DFT results

r2SCAN run on Pb16AuZr12Ti3O48 in P1 (remark: the magnetic order is undecided) finished: net magnetization = 0.0 μB per atom
PBEsol run on BaAl5 intermetallic in P6/mmm, (11-20) surface plane finished: surface energy per unit area = 0.9 J/m^2